Calculated properties

According to LDA, trigonal Mo₂Se₃Te (space group P3m1) has a hole mass (harmonic mean over directions) of 1.218 m_e.
At the PBEsol level, cubic GaAl₃N₄ (space group P4̄3m) (remark: doubtful) shows a hole mass (harmonic mean over directions) of 0.628 m_e.
According to PBEsol, Cu4HfS4 (space group I-42m) (remark: doubtful) has a hole mass (harmonic mean over directions) of 1.173 m_e.
According to r²SCAN, monoclinic MgZnW₂O₈ (space group P2) (+1% biaxial strain in the (001) plane) has a hole mass (harmonic mean over directions) of 2.423 m_e.
According to PBE, tetragonal Pb₃ZrTi₂O₉ (space group P4mm) (+2.4% biaxial strain in the (100) plane, other dimensions held) (remark: doubtful) has a hole mass (harmonic mean over directions) of 0.741 m_e.
At the rSCAN level, Pt3CdO6 (space group Cmmm) (on the lattice of Pt3ZnO6) (remark: doubtful) shows a hole mass (harmonic mean over directions) of 0.831 m_e.
According to SCAN, tetragonal BaCaZr₂O₆ (space group P4/mmm) (remark: doubtful) has a hole mass (harmonic mean over directions) of 1.298 m_e.
At the PBE+D3(BJ) level, monoclinic Sn₂GeSiO₈ (space group P2/m) shows a hole mass (harmonic mean over directions) of 1.488 m_e.
At the PBEsol level, monoclinic CdAl₂Se₂Te₂ (space group C2) (+3% biaxial strain in the (001) plane, other dimensions held) (remark: doubtful) shows a hole mass (harmonic mean over directions) of 0.358 m_e.
At the rev-vdW-DF2 level, monoclinic ZrBr₄ (space group P2/c) (+3% biaxial strain in the (001) plane) (remark: doubtful) shows a hole mass (harmonic mean over directions) of 1.521 m_e.
At the vdW-DF-cx level, cubic Cs₃PBr₆ (space group Fm3̄m) shows a hole mass (harmonic mean over directions) of 0.553 m_e.
At the TPSS level, monoclinic Sn₂Ge₂SeTe₃ (space group Cm) (-3% uniaxial strain along [001]) (remark: doubtful: the gap is so narrow that the bands may be inverted) shows a hole mass (harmonic mean over directions) of 0.212 m_e.
According to rSCAN, rhombohedral LaLuAl₂O₆ (space group R32) (+1.2% biaxial strain in the (0001) plane) has a hole mass (harmonic mean over directions) of 0.955 m_e.
At the mBJ level, MgCdGeSiO6 (space group R3) shows a hole mass (harmonic mean over directions) of 2.207 m_e.
According to LDA, orthorhombic PbAs₂S₄ (space group Pnma) (at 8 GPa) has a hole mass (harmonic mean over directions) of 0.527 m_e.
According to PBE+D3(BJ), trigonal W₄Se₇Te (space group P3m1) has a hole mass (harmonic mean over directions) of 1.180 m_e.